DFT results

When PbFCl-type CeOCl (space group P4/nmm) is calculated with PBEsol+SOC, the magnetic moment is 0.3 μ_B/atom.
When Ni3Co2Fe3 (space group P4mm) is calculated with GGA-PBEsol, the magnetic moment is 1.5 μ_B/atom.
We ran r²SCAN on V2OH2F2 (space group C2/c) and found that its magnetic moment is 0.6 μ_B/atom.
When the (11-20) surface of CsCrTe2 (space group R-3m) (6.2 Å film) is calculated with r2SCAN+rVV10, the magnetic moment is 0.8 μ_B/atom.
We ran AM05 on Mn4GaAl5 (space group C2/m) and found that its magnetic moment is 0.9 μ_B/atom.
When Sn2FeLiO6 (space group R3) is calculated with HSE, the magnetic moment is 0.5 μ_B/atom.
When a slab cut parallel to the (001) plane of AlNi2Pt6 (about 8 Å thick (on the ordered crystal's own axes)) is calculated with GGA-PBEsol, the magnetic moment is 0.0 μ_B/atom.
When a sheet of VSe2 (space group P-6m2) (4 layers) is calculated with r2SCAN+D3(BJ), the magnetic moment is 0.3 μ_B/atom.
When an ultrathin sheet of VHf2S4Te2 (space group C2/m) (1 layer) is calculated with r2SCAN+D3(BJ), the magnetic moment is 0.2 μ_B/atom.
We ran GGA-PBEsol on the (010) facet of Pd6Fe2V (space group Fmmm) (11.2 Å film) (remark: doubtful) and found that its magnetic moment is 0.6 μ_B/atom.
We ran HSE on PdPt2Ni2Ru (space group I-4m2) and found that its magnetic moment is 0.7 μ_B/atom.
We ran GGA-PBEsol on the (311) facet of Cu3Au-type Ni3Pt (4.3 Å film) (remark: doubtful) and found that its magnetic moment is 0.7 μ_B/atom.
When the (110) facet of MnKRbF6 (space group F-43m) (11.8 Å film) is calculated with GGA-PBEsol, the magnetic moment is 0.3 μ_B/atom.
We ran HSEsol on FeNb2O6 (iron(II) niobate) (space group C2/m) and found that its magnetic moment is 0.4 μ_B/atom.
When Zn8Pt2Mn (space group Immm) is calculated with HISS (remark: not the ground state), the magnetic moment is 0.4 μ_B/atom.
We ran TM on antiperovskite Cr3NAs (remark: doubtful: the cells may be in different spin or electronic states, so their differences needn't come from the stated change) and found that its magnetic moment is 0.5 μ_B/atom.